First-principles data

Within r2SCAN, La2Pt2Al [C2/c] is found to have a Bader partial charge averaged over La sites of 1.40 e, a Bader partial charge averaged over Pt sites of -1.86 e and a Bader partial charge averaged over Al sites of 0.91 e.
Within r2SCAN+U, Ag$_{3}$CoF$_{6}$ [P2$_{1}$/c] is found to have an occupation n_4d per Ag atom of 9.9, a mean energy of the filled silver 4d states measured from the valence band edge of -0.89 eV, an occupation n_3d per Co atom of 6.7, a mean energy of the filled cobalt 3d states measured from the valence band edge of -5.56 eV, an occupation n_2p per F atom of 5.7 and a mean energy of the filled fluorine 2p states measured from the valence band edge of -4.02 eV.
KGdMo$_{2}$O$_{8}$ [P$\bar{1}$] was studied in r2SCAN, where its Néel temperature equals 0.25 K, its magnetic transition temperature from mean-field theory (MFT) equals 0.93 K, its Curie–Weiss temperature equals -1.2 K, its bandwidth of the spin-wave dispersion equals 0.057 meV, its max. magnon speed equals 0.027 km s⁻¹ and its magnon velocity (minimum) equals 0.01 km s⁻¹.
Within r2SCAN, Hf$_{2}$RuB$_{2}$ [P4/mbm] is found to have a magnetic moment per atom of 0.02 Bohr magnetons per atom.
AlCrCl$_{6}$ [C2] was studied in r2SCAN+U+rVV10 shifted to the HSE06 gap, where its refractive index n (λ → ∞) equals 1.88, its optical permittivity ε$_{opt}$ equals 3.55, its RI at 589 nm equals 1.93, its birefringence in the long-wavelength limit equals 0.062, its Δn at 589 nm equals 0.073 and its ν$_{d}$ equals 26.
Within r2SCAN, Hf$_{2}$WAu [P4/mmm] is found to have a plasma frequency of 4.94 eV, a Fermi velocity v$_{F}$ (rms) of 4.93 ×10⁵ m/s, a ρ$_{0}$ × λ of 10.4 ×10⁻¹⁶ Ω m², a lowest plasma frequency ω$_{p}$ of 4.61 eV, a largest principal value of ω$_{p}$ of 5.09 eV and a product of resistivity and electron mean free path along the most favourable axis of 10.0 ×10⁻¹⁶ Ω m².
tetragonal CuMgO2 [I41/amd] was studied in r2SCAN, where its hole effective mass in the ab plane equals 4.6 m_e and its effective hole mass along the crystallographic c axis equals 3.5 m_e.
SrNiRhSi$_{2}$ [I$\bar{4}$m2] was studied in r2SCAN, where its minimum Ni–Si interatomic distance equals 2.36 angstrom, its minimum Rh–Si interatomic distance equals 2.36 angstrom and its minimum Sr–Si interatomic distance equals 3.22 angstrom.
Ca$_{2}$InGe [Amm2] was studied in r2SCAN, where its compression modulus equals 43 GPa.
Within r2SCAN+rVV10, MnAuInTe3 [Cmcm] is found to have a density of states at the Fermi level with spin-orbit coupling of 0.32 per eV per atom.
Ni$_{3}$AuZn$_{2}$ [P4/mmm] was studied in r2SCAN, where its real part of the dielectric constant at a wavelength of 633 nm equals -8.2 and its absorptive part ε$_{2}$ of the complex permittivity for 633 nm light equals 14.
Sr$_{2}$I$_{3}$Cl [C2/m] was studied in r2SCAN+rVV10, where its occupation n_5p per I atom equals 5.7, its mean energy of the filled iodine 5p states measured from the valence band edge equals -1.14 eV, its occupation n_3p per Cl atom equals 5.8 and its mean energy of the filled chlorine 3p states measured from the valence band edge equals -3.09 eV.